| Formula | Space group | Method | D_calc [g/cm³] | Average nearest-neighbor distance [angstrom] | Lattice constant a [angstrom] | Cell parameter along the b axis [angstrom] | c lattice constant [angstrom] | Average distance from Ag to its 4 nearest neighbors [angstrom] |
|---|---|---|---|---|---|---|---|---|
| LiAgCuPS4 | Aem2 | HSE | 3.557 | 2.197 | 7.947 | 7.788 | 10.18 | 2.533 |